Simulation summary

PBEsol, quasi-harmonic to first order predicts that orthorhombic TiTaB4 (space group Immm, No. 71) has a mean linear thermal expansion at 300 K by PBEsol of 5.0 10⁻⁶/K, a mean linear thermal expansion from 300 to 1000 K by PBEsol of 6.9 10⁻⁶/K and a mean Grüneisen parameter at 300 K by PBEsol of 1.46.